DFT results

crystal & theory & remark & 0 K thermochemical limit for the reaction [eV] \\
\hline
gas-phase ion-pair formation e⁻ + GeH2(CF3) → GeH2⁺ (as loosely held pieces) + CF3⁻ + e⁻ & CCSD(T)//ωB97X-D3(BJ) & not checked against measurements & 9.21 \\
the gas-phase dissociative electron attachment e⁻ + As(tBu) → As⁻ + tBu & B2GP-PLYP-D3(BJ)//ωB97X-D3(BJ) & not checked against measurements & 1.34 \\
electron-impact cracking of InH(OH)2 gas to In(OH)2⁺ + H + 2e⁻ & PBE0-D3(BJ)//ωB97X-D3(BJ) & not checked against measurements & 10.46 \\
gas-phase ion-pair dissociation e⁻ + TiCl2(NH3) → TiCl(NH3)⁺ + Cl⁻ + e⁻ & PBE0-D3(BJ)//ωB97X-D3(BJ) & not checked against measurements & 7.47 \\